Calculated properties

Crystal  System  Theory  Remark  Energy barrier measured from the adsorbed state [eV]  Apparent activation energy (TS relative to the separated reactants) [eV]  E_a,rev (from adsorbed products) [eV]  Overall energy barrier including desorption (largest rise from any state to a later one) [eV]
α-quartz SiO2(0001) with 9.7 geminal silanols per nm²  reaction O-H* + SiMe3(NMe2) → O-SiMe3* + HNMe2 (first ligand exchange), 1.44 nm² cell  ωB97M-V//r2SCAN+rVV10  r2SCAN+rVV10 missed its lab check on barriers  0.28  -0.41  0.80  0.35